stannite SnCdCu2S4 [I-42m], evaluated at temperature T = 300 K by r²SCAN -> cubic force at classical thermal amplitudes (% of harmonic) 22, percentage contribution of four-phonon processes to the scattering of heat-carrying phonons 24, coherence contribution to lattice thermal conductivity in percent 2
BeMgSi2As4 [I-4], evaluated at temperature T = 300 K by r²SCAN -> cubic force at classical thermal amplitudes (% of harmonic) 16, percentage contribution of four-phonon processes to the scattering of heat-carrying phonons 10, coherence contribution to lattice thermal conductivity in percent 0.00
YLaO3 [P2_1/m], evaluated at temperature T = 600 K by r²SCAN -> cubic force at classical thermal amplitudes (% of harmonic) 20, percentage contribution of four-phonon processes to the scattering of heat-carrying phonons 10, coherence contribution to lattice thermal conductivity in percent 12
marcasite-type RuAs2 [Pnnm], evaluated at temperature T = 300 K by r²SCAN -> cubic force at classical thermal amplitudes (% of harmonic) 12, percentage contribution of four-phonon processes to the scattering of heat-carrying phonons 6, coherence contribution to lattice thermal conductivity in percent 0.00
Ga2Te2S [Cc], at 300 K by r²SCAN+rVV10 -> cubic force at classical thermal amplitudes (% of harmonic) 19, percentage contribution of four-phonon processes to the scattering of heat-carrying phonons 22, coherence contribution to lattice thermal conductivity in percent 3
α-MnMoO4-type VCrO4, evaluated at temperature T = 300 K by r²SCAN+U -> cubic force at classical thermal amplitudes (% of harmonic) 14, percentage contribution of four-phonon processes to the scattering of heat-carrying phonons 13, coherence contribution to lattice thermal conductivity in percent 6
AgZn2InTe4 [I-42m], at 300 K by r²SCAN+rVV10 -> cubic force at classical thermal amplitudes (% of harmonic) 22, percentage contribution of four-phonon processes to the scattering of heat-carrying phonons 24, coherence contribution to lattice thermal conductivity in percent 2
spinel Cr2ZnO4, evaluated at temperature T = 300 K by r²SCAN+U -> cubic force at classical thermal amplitudes (% of harmonic) 15, percentage contribution of four-phonon processes to the scattering of heat-carrying phonons 6, coherence contribution to lattice thermal conductivity in percent 1
BaAl4Sb2O12 [I4/m], at 600 K by r²SCAN -> cubic force at classical thermal amplitudes (% of harmonic) 16, percentage contribution of four-phonon processes to the scattering of heat-carrying phonons 7, coherence contribution to lattice thermal conductivity in percent 19
BeZn3Te4 [P-43m], evaluated at temperature T = 300 K by r²SCAN+rVV10 -> cubic force at classical thermal amplitudes (% of harmonic) 20, percentage contribution of four-phonon processes to the scattering of heat-carrying phonons 16, coherence contribution to lattice thermal conductivity in percent 1
ZrSrSe3 [Pnma], evaluated at temperature T = 600 K by r²SCAN+rVV10 -> cubic force at classical thermal amplitudes (% of harmonic) 27, percentage contribution of four-phonon processes to the scattering of heat-carrying phonons 16, coherence contribution to lattice thermal conductivity in percent 28
CrInCu2O4 [P-3m1], evaluated at temperature T = 600 K by r²SCAN+U -> cubic force at classical thermal amplitudes (% of harmonic) 25, percentage contribution of four-phonon processes to the scattering of heat-carrying phonons 19, coherence contribution to lattice thermal conductivity in percent 2
Cr2ZnSe2S2 [F-43m], evaluated at temperature T = 300 K by r²SCAN -> cubic force at classical thermal amplitudes (% of harmonic) 17, percentage contribution of four-phonon processes to the scattering of heat-carrying phonons 5, coherence contribution to lattice thermal conductivity in percent 1
tetragonal BiOBr [P4/nmm], at 300 K by r²SCAN+rVV10 -> cubic force at classical thermal amplitudes (% of harmonic) 15, percentage contribution of four-phonon processes to the scattering of heat-carrying phonons 13, coherence contribution to lattice thermal conductivity in percent 3
Ni8GeSi7 [P-1], at 600 K by r²SCAN -> cubic force at classical thermal amplitudes (% of harmonic) 25, percentage contribution of four-phonon processes to the scattering of heat-carrying phonons 5